| compound | space group | system | theory | volume [Å³/atom] |
|---|---|---|---|---|
| K$_{2}$SnHfSe$_{4}$ | Imma | - | PBEsol | 27.1 |
| Ti3Nb2V2N7 | R3m | at 20 GPa | r2SCAN | 9.1 |
| SrNiFeF$_{7}$ | C2 | - | PBE+U | 12.9 |
| ordered Ga$_{0.5}$Al$_{0.5}$Se | I4/mcm | +1% biaxial strain in the (001) plane | rSCAN | 24.0 |